DFT results

Compound & Case & Method & Remark & ΔE$_{B}$(O 1s, initial state) with respect to the pristine-film O average [eV] & Initial-state contribution to the O 1s binding energy shift, referenced to the same atom with no defect present [eV] \\
\hline
amorphous InGaZnO4 & O atom (bonded to 1 In, 1 Ga and 2 Zn; to 2 In, 1 Ga and 1 Zn without the defect; 2.98 Å from the defect) at interstitial H (charge -1; as H on metal; nearest metals Zn at 1.6 Å, In at 2.0 Å, Zn at 2.5 Å, Zn at 2.5 Å and Ga at 3.0 Å) & r2SCAN meta-GGA & not checked against measurements; a learned potential made the glass; usually not the lowest form at this charge; without the cell's charged background, about 0.2 eV higher per unit of positive charge; with the core hole its sign may differ & -0.12 & -0.25 \\